Calculated properties

We ran DFT-PBEsol on Ti3Ru4Ge4 in Immm and found that its ΔE_f is -0.4 eV atom⁻¹.